First-principles data

According to r²SCAN, Co5Mn6Ge (Cmmm) has a N(EF) of 0.56 per eV per atom. At the r²SCAN level, SnGa3Pt2Sc2 (Cm) shows a N(EF) of 0.25 per eV per atom. At the r²SCAN level, ZnPtPdTi (I-4m2) shows a N(EF) of 0.20 per eV per atom. At the r²SCAN level, Ru3HfSc2 (P-3m1) shows a N(EF) of 0.55 per eV per atom. According to r²SCAN, Th2MgRuTl (P21/m) has a N(EF) of 0.59 per eV per atom. According to r²SCAN, Al2Fe4Mn2C (P4/mmm) has a N(EF) of 0.66 per eV per atom. According to r²SCAN, Ni4PdCu (C2/m) has a N(EF) of 1.20 per eV per atom. At the r2SCAN+rVV10 level, PdCa3Sb3 (C2/m) shows a N(EF) of 0.38 per eV per atom. According to r²SCAN, ZnHf2N (R-3m) has a N(EF) of 0.33 per eV per atom. At the r²SCAN level, Pt5MnTa4 (P4/mmm) shows a N(EF) of 0.35 per eV per atom. According to r²SCAN, Ni5S4 (I-42m) has a N(EF) of 0.82 per eV per atom. According to r²SCAN, GaPdNi (Pnma) has a N(EF) of 0.51 per eV per atom. According to r²SCAN, SnIn4Mg15 (P4/mmm) has a N(EF) of 0.38 per eV per atom. At the r²SCAN level, PdMgEr (P-62m) shows a N(EF) of 0.73 per eV per atom. According to r²SCAN, CoFeYP2 (I-4m2) has a N(EF) of 0.44 per eV per atom. According to r²SCAN, GaRhNiSc (F-43m) has a N(EF) of 0.63 per eV per atom.